When orthorhombic La2BiAsO6 (Cmc21, no. 36) is calculated with r2SCAN shifted to the HSE06 gap, the direct-transition absorption onset at α = 1 × 10⁴ cm⁻¹ is 4.00 eV, the calculated offset of the absorption onset above the band gap is 0.52 eV, the direct-transition absorption onset at α = 10 × 10⁴ cm⁻¹ is 4.63 eV, the 589 nm absorption coefficient due to k-conserving transitions is 0.00 per μm and the ideal solar cell efficiency η (thickness L = 0.5 μm, direct absorption) is 0.1 %.
We ran r2SCAN shifted to the HSE06 gap on monoclinic KHoSiS4 (P21, no. 4) (remark: 4f levels left out) and found that its direct-transition absorption onset at α = 1 × 10⁴ cm⁻¹ is 4.16 eV, its calculated offset of the absorption onset above the band gap is 0.26 eV, its direct-transition absorption onset at α = 10 × 10⁴ cm⁻¹ is 4.59 eV, its 589 nm absorption coefficient due to k-conserving transitions is 0.00 per μm and its ideal solar cell efficiency η (thickness L = 0.5 μm, direct absorption) is 0.0 %.
We ran r2SCAN+U shifted to the HSE06 gap on monoclinic KMn(SO4)2 (C2/m, no. 12) and found that its direct-transition absorption onset at α = 1 × 10⁴ cm⁻¹ is 3.04 eV, its calculated offset of the absorption onset above the band gap is 0.04 eV, its direct-transition absorption onset at α = 10 × 10⁴ cm⁻¹ is 3.73 eV, its 589 nm absorption coefficient due to k-conserving transitions is 0.00 per μm and its ideal solar cell efficiency η (thickness L = 0.5 μm, direct absorption) is 3.1 %.
When C16H28N6O18P4Zn2 (P-1) is calculated with r2SCAN+rVV10 shifted to the HSE06 gap, the direct-transition absorption onset at α = 1 × 10⁴ cm⁻¹ is 5.68 eV, the calculated offset of the absorption onset above the band gap is 0.26 eV, the direct-transition absorption onset at α = 10 × 10⁴ cm⁻¹ is 6.42 eV, the 589 nm absorption coefficient due to k-conserving transitions is 0.00 per μm and the ideal solar cell efficiency η (thickness L = 0.5 μm, direct absorption) is 0.0 %.
When orthorhombic Cs2KCdF5 (Immm, no. 71) is calculated with r2SCAN shifted to the HSE06 gap, the direct-transition absorption onset at α = 1 × 10⁴ cm⁻¹ is 7.10 eV, the calculated offset of the absorption onset above the band gap is 1.00 eV, the direct-transition absorption onset at α = 10 × 10⁴ cm⁻¹ is 7.71 eV, the 589 nm absorption coefficient due to k-conserving transitions is 0.00 per μm and the ideal solar cell efficiency η (thickness L = 0.5 μm, direct absorption) is 0.0 %.
When C10H20N4O3 (P-1) is calculated with r2SCAN+rVV10 shifted to the HSE06 gap, the direct-transition absorption onset at α = 1 × 10⁴ cm⁻¹ is 5.72 eV, the calculated offset of the absorption onset above the band gap is 0.25 eV, the direct-transition absorption onset at α = 10 × 10⁴ cm⁻¹ is 6.07 eV, the 589 nm absorption coefficient due to k-conserving transitions is 0.00 per μm and the ideal solar cell efficiency η (thickness L = 0.5 μm, direct absorption) is 0.0 %.
We ran r2SCAN+rVV10 shifted to the HSE06 gap on triclinic Ba2GdGaS5 (P-1, no. 2) and found that its direct-transition absorption onset at α = 1 × 10⁴ cm⁻¹ is 3.70 eV, its calculated offset of the absorption onset above the band gap is 0.73 eV, its direct-transition absorption onset at α = 10 × 10⁴ cm⁻¹ is 4.05 eV, its 589 nm absorption coefficient due to k-conserving transitions is 0.00 per μm and its ideal solar cell efficiency η (thickness L = 0.5 μm, direct absorption) is 0.7 %.
We ran r2SCAN shifted to the HSE06 gap on SrTiF6 (R-3) and found that its direct-transition absorption onset at α = 1 × 10⁴ cm⁻¹ is 7.32 eV, its calculated offset of the absorption onset above the band gap is 0.08 eV, its direct-transition absorption onset at α = 10 × 10⁴ cm⁻¹ is 7.64 eV, its 589 nm absorption coefficient due to k-conserving transitions is 0.00 per μm and its ideal solar cell efficiency η (thickness L = 0.5 μm, direct absorption) is 0.0 %.